We ran DFT (r2SCAN) on orthorhombic IrRu (Pmma, orthorhombic) and found that its formation energy per atom is -0.05 eV/atom.

We ran optPBE-vdW on trigonal Pt3S3Se2Te (P3m1, trigonal) (remark: doubtful: it includes the strain energy of another functional's geometry) and found that its formation energy per atom is 0.04 eV/atom.

We ran DFT-PBEsol on monoclinic N3ScW (C2/m, monoclinic) and found that its formation energy per atom is -1.00 eV/atom.

When orthorhombic CuInO4Sb (Imma, orthorhombic) is calculated with DFT (r2SCAN), the formation energy per atom is -1.13 eV/atom.

We ran OFR2 on Zr2WCr2Mo (C2/m) and found that its formation energy per atom is -0.04 eV/atom.

We ran vdW-DF2 on Y3PS2 (C2/c) (remark: doubtful: it includes the strain energy of another functional's geometry) and found that its formation energy per atom is -2.02 eV/atom.

When trigonal AlGa5P4Sb2 (P3m1, trigonal) is calculated with PET-OMAD-S (machine-learned potential), the formation energy per atom is -0.27 eV/atom.

When orthorhombic CoV11 (Immm, orthorhombic) is calculated with PET-OMat-S (machine-learned potential), the formation energy per atom is -0.06 eV/atom.

We ran DFT (r2SCAN) on trigonal Ge4PdRu7 (P-3m1, trigonal) (remark: doubtful: it includes the strain energy of another functional's geometry) and found that its formation energy per atom is -0.04 eV/atom.

We ran mBEEF on TiFeNiZn (F-43m) and found that its formation energy per atom is -0.28 eV/atom.

We ran MACE-MPA-0 (machine-learned potential) on monoclinic CrS6V2 (C2/m, monoclinic) (remark: doubtful: it includes the strain energy of another functional's geometry) and found that its formation energy per atom is -0.72 eV/atom.

We ran hybrid DFT (HSE06) on hexagonal AlIrU (P-62m, hexagonal) (remark: doubtful: it includes the strain energy of another functional's geometry) and found that its formation energy per atom is -1.02 eV/atom.